First-principles data

GGA-PBE predicts that Cr1 Mn1 O4 [Cmcm, No. 63] has a ΔH<sub>f</sub> of -1.8 eV atom⁻¹.
GGA-PBEsol predicts that Bi3 Cu1 Sm5 [P6<sub>3</sub>/mcm, No. 193] has a ΔH<sub>f</sub> of -0.7 eV atom⁻¹.